First-principles data

half-Heusler LiZnAs (space group F-43m) by DFT (PBEsol) => calculated smallest direct gap 0.676 eV [measured: band gap 1.5 eV (direct)]
cubic LiScNiGe (space group F-43m), on the lattice of LiScNiSi by rVV10 => calculated smallest direct gap 1.058 eV
rhombohedral Be4HgS5 (space group R3m) by GW (G0W0 from r2SCAN) => calculated smallest direct gap 2.280 eV
monoclinic Sr4ZnCdAs4 (space group Cm), on the lattice of Ca4ZnCdAs4 by hybrid DFT (HSE06) => calculated smallest direct gap 1.520 eV
rhombohedral CdHgZn5Te7 (space group R3m) by N12 => calculated smallest direct gap 0.424 eV
delafossite YCuO2 (space group R-3m), +2% biaxial strain in the (11-20) plane, other dimensions held by hybrid DFT (HSE06) => calculated smallest direct gap 4.074 eV, total energy per atom referenced to zero strain 11.83 meV atom⁻¹, mean in-plane stress σ_∥ (positive = tensile) 5.927 GPa
InB4P4Sb (space group I-4), on the lattice of GaB4P4Sb by DD-r2SCANH => calculated smallest direct gap 2.163 eV
Be2SnSiAs4 (space group I-4), +0.8% biaxial strain in the (110) plane by GW (G0W0 from r2SCAN) => calculated smallest direct gap 1.601 eV
rhombohedral B3N2As (space group R32) by SCAN0 => calculated smallest direct gap 3.413 eV
double perovskite Sr2AlTaO6 (space group Fm-3m) by mTASK => calculated smallest direct gap 4.921 eV
monoclinic GaAl3P3Sb (space group Cm) by hybrid DFT (HSE06) => calculated smallest direct gap 1.027 eV
orthorhombic Mg2CdHgS2Se2 (space group Pmm2), +3% biaxial strain in the (010) plane, other dimensions held by DFT (r2SCAN) => calculated smallest direct gap 1.459 eV